DFT results

[RPBE] beta-I2Pt, (0 1 0)-oriented surface, 8.5 Å thin film (remark: doubtful: it includes the strain energy of another functional's geometry): surface energy σ = 0.2 J/m^2
[HSE06 hybrid DFT] HgZnTe2 (P3m1), (11-20) surface, 9.0 Å film: ionisation energy = 5.7 eV
[DFT (PBE)] WC-type NbN (P-6m2), (11-20) surface, 10.3 Å film (remark: doubtful: it includes the strain energy of another functional's geometry): surface energy σ = 2.9 J/m^2
[DFT (PBE)] In2N4ScY (Pmmm, orthorhombic), neutral interstitial N (N_i), cell size N_atoms = 32: net magnetic moment of the simulation cell (spin only) = 1 μ_B, maximum atom-resolved spin moment = 0.223 μ_B